First-principles data

According to r²SCAN, orthorhombic Pd3Nb2S8 in Pbam, no. 55 has a calculated E_g^dir of 0.966 eV.

At the GGA-PBEsol level, trigonal Pb3Ge5 in P3m1, no. 156 shows an average volume per atom of 29.2 Å³ per atom.

At the PBE+rVV10L level, rhombohedral GaInNAs in R3m, no. 160 (pressurized to 4 GPa) shows a calculated bandgap of 0.00 eV.

According to GGA-PBEsol, tetragonal Zn2InPO2 in I4/mmm, no. 139 has a density of states N(E) averaged over approximately E_F ± 0.2 eV of 0.131 states/eV per atom.

According to MS2, tetragonal BaPbSn2O6 in I4mm, no. 107 has a calculated E_g^dir of 1.586 eV.

According to GGA-PBE, a nanosheet of NbWMoS6 has a density of states N(E) averaged over approximately E_F ± 0.2 eV of 0.355 states/eV per atom.

At the GGA-PBEsol level, NbMoRuCo in Pmmm (+0.5% biaxial strain in the (100) plane) shows a longest Co bond length in the first coordination shell of 2.763 Å and a lattice strain perpendicular to the (100) planes of -0.614 %.

According to MACE-MPA-0+D3(BJ) (machine-learned potential), monoclinic HfGeSi4O12 in C2, no. 5 has a formation energy of -2.86 eV per atom.